Simulation summary

compound  space group  case  theory  remark  result
InAlN2  Cm  Si substituting for N (next to 3 Al and 1 In), under +1% of biaxial strain in the (10-10) plane (on the ordered crystal's own axes), 1 in 16  PBEsol  -  net spin moment of the cell 0.998 μB; largest spin moment on one atom 0.172 μB
B20 FeSi  -  B<sub>Si</sub> defect, 1 in 16  r²SCAN  doubtful: the moment doesn't fit the electron count, so bands are partly filled on this k-mesh  net spin moment of the cell 17.12 μB; largest spin moment on one atom 1.997 μB
Ruddlesden–Popper O<sub>7</sub>Sr<sub>3</sub>Ti<sub>2</sub>  -  V<sub>O</sub> (q = 0) defect (site 3 of 3), 48-atom cell  r²SCAN+rVV10  doubtful: the moment doesn't fit the electron count, so bands are partly filled on this k-mesh  net spin moment of the cell 1.556 μB; largest spin moment on one atom 0.189 μB
ordered Bi<sub>2</sub>S<sub>1.5</sub>Te<sub>1.5</sub>  -  As<sub>S</sub> defect (3-fold site) in a sheet, 1 in 6  PBE  doubtful: the moment doesn't fit the electron count, so bands are partly filled on this k-mesh  net spin moment of the cell 0.577 μB; largest spin moment on one atom 0.042 μB
ordered Sc<sub>0.5</sub>Ga<sub>0.5</sub>N  No. 166  V<sub>Ga</sub> (q = 0) defect, under +1% of biaxial strain in the (0001) plane ({111} on the underlying cubic axes), 28-atom cell  PBE  doubtful  net spin moment of the cell 0.481 μB; largest spin moment on one atom 0.049 μB
GeMgN<sub>2</sub>  No. 166  C<sub>N</sub> defect, 1 in 14  PBEsol  -  net spin moment of the cell 1 μB; largest spin moment on one atom 0.266 μB
magnesium nickel oxide (MgNiO<sub>2</sub>)  No. 166  V<sub>O</sub> (q = 0) defect, 28-atom cell  LDA  -  net spin moment of the cell 12 μB; largest spin moment on one atom 1.497 μB
Br<sub>2</sub>O<sub>11</sub>Te<sub>6</sub>  No. 63  Al<sub>Te</sub> defect (3-fold site), 1 in 12  r²SCAN+D3(BJ)  -  net spin moment of the cell 0.998 μB; largest spin moment on one atom 0.110 μB
lutetium fluoride (LuF<sub>3</sub>)  No. 164  Cd<sub>Lu</sub> defect, under +1.2% of biaxial strain in the (0001) plane, 1 in 9  PBE  doubtful  net spin moment of the cell 1 μB
alpha-NaS  -  Cl<sub>S</sub> defect (site 2 of 2), 16.7% Cl  PBEsol0  doubtful  net spin moment of the cell 0.333 μB; largest spin moment on one atom 0.168 μB
InGaPSb  R3m  neutral Ga vacancy, under -0.75% of biaxial strain in the (0001) plane (on the ordered crystal's own axes), 28-atom cell  PBE+D3(BJ)  doubtful  net spin moment of the cell 0.259 μB; largest spin moment on one atom 0.037 μB
YNbO4  P2/c  neutral Y interstitial, 24-atom cell  r²SCAN+D3(BJ)  -  net spin moment of the cell 1 μB; largest spin moment on one atom 0.242 μB
aktashite (As<sub>4</sub>Cu<sub>6</sub>Hg<sub>3</sub>S<sub>12</sub>)  -  As<sub>S</sub> (q = 0) defect (site 4 of 4), 25-atom cell  r²SCAN  doubtful: the moment doesn't fit the electron count, so bands are partly filled on this k-mesh  net spin moment of the cell 0.654 μB; largest spin moment on one atom 0.097 μB
CrSe2  P63/mmc  neutral Cr vacancy, under +1% of biaxial strain in the (0001) plane, 24-atom cell  r²SCAN  doubtful: the moment doesn't fit the electron count, so bands are partly filled on this k-mesh  net spin moment of the cell 7.787 μB; largest spin moment on one atom 2.224 μB
intermetallic Fe<sub>2</sub>Ni  No. 139  N<sub>i</sub> (q = 0) defect, 27-atom cell  HSE06  -  net spin moment of the cell 60.25 μB; largest spin moment on one atom 3.267 μB
rutile (O<sub>2</sub>Ti)  -  N<sub>O</sub> defect, under -1.2% of biaxial strain in the (001) plane, 1 in 16  r²SCAN  -  net spin moment of the cell 1 μB; largest spin moment on one atom 0.539 μB